First-principles data

orthorhombic Pd₃AgO₆ (Cmmm, No. 65); r2SCAN; Im ε_inter at ħω = 3 eV 14; Im ε_inter at ħω = 5 eV 5.5
orthorhombic Nb₁₃Ta₃ (Amm2, No. 38); r2SCAN; ε′(633 nm) -1.8; dielectric loss factor ε″ at 633 nm wavelength 15
NbNi6Zn5 (P2/m); r2SCAN; volume per atom 12 Å³/atom
orthorhombic SnCoLa₄Sb (Cmcm, No. 63); r2SCAN; La–Co nearest-neighbor distance 2.50 Å; La–Sn nearest-neighbor distance 3.27 Å; La–Sb nearest-neighbor distance 3.31 Å